DFT results

Crystal & System & Functional & Remark & Result \\
\hline
SiH$_2$I$_2$* → SiH$_2$I* + I* on CoSi(100) (Co/Si-terminated) with 3.2 nm⁻² of preadsorbed N,N'-dimethylacetamidinate & 1.56 nm² cell, Me-amd: N,N'-dimethylacetamidinate & RPBE//rev-vdW-DF2 & it may split as it lands; the layer has a lower arrangement that the search missed; the saddle has no imaginary mode on a rigid slab; the saddle is mainly another motion than the bond's breaking; the reactant is unbound in this method, so this means little & activation energy from the adsorbed reactant 1.52 eV \\
reaction Al(N(CH$_3$)$_2$)2(EtCp)* → Al(N(CH$_3$)$_2$)2* + (EtCp)* on Al-terminated Ni$_2$Al$_3$(10-11) & - & r2SCAN+rVV10//rev-vdW-DF2 & the same calculation in rev-vdW-DF2 missed its lab check; an adsorbate's ring lies on the surface, and has nearly left its metal & activation energy from the adsorbed reactant 0.43 eV \\
H loss from adsorbed AlH(CH$_3$)$_2$ to give Al(CH$_3$)$_2$* and H* on the Al/Rh termination of RhAl(110) after preadsorption of 7.9 CH$_3$/nm² & slab cell with a surface area of 1.01 nm² & RPBE//rev-vdW-DF2 & the surface itself rearranges; the layer rearranges into a higher form than its reference, and a lower one may exist & activation energy from the adsorbed reactant 1.17 eV; reverse barrier referenced to the products adsorbed separately 0.54 eV \\
reaction Cu(CF3C(O)CC(CF3)O)(hfac)* → Cu(hfac)* + CF3C(O)CC(CF3)O* on Al/Cu-terminated θ-CuAl2(101) & hfac: hexafluoroacetylacetonate & optB88-vdW//rev-vdW-DF2 & the same calculation in rev-vdW-DF2 missed its lab check; the surface itself rearranges & activation energy from the adsorbed reactant 0.30 eV \\
C$_2$H$_5$* → C$_2$H$_4$* + H* step on a η2-CuAl(001) slab with Al/Cu termination, Miller indices referred to axes b < c < a & - & rev-vdW-DF2 & this method missed its lab check & activation energy from the adsorbed reactant 1.32 eV \\
Mo(N(CH$_3$)$_2$)4(ads) → Mo(CH$_3$NCH$_2$)(N(CH$_3$)$_2$)3(ads) + H(ads) on the Mo(110) surface precovered with 9.1 CO per nm² & slab cell with a surface area of 1.75 nm² & optB88-vdW//rev-vdW-DF2 & the same calculation in rev-vdW-DF2 missed its lab check on clean surfaces' barriers & activation energy from the adsorbed reactant 0.38 eV \\
reaction H2* → 2 H* on Si-terminated CoSi2(111) precovered with 10.8 H per nm² & slab cell with a surface area of 1.12 nm² & RPBE//rev-vdW-DF2 & - & activation energy from the adsorbed reactant 1.04 eV; reverse barrier referenced to the products adsorbed separately 1.43 eV; E$_{TS}$ − E(gas-phase reactant) 1.06 eV \\
dissociation of adsorbed CH$_3$OH into adsorbed CH$_3$O and H on Mo/Si-terminated tetragonal MoSi$_2$(110) & - & RPBE//rev-vdW-DF2 & - & activation energy from the adsorbed reactant 1.02 eV; E$_{TS}$ − E(gas-phase reactant) 0.74 eV \\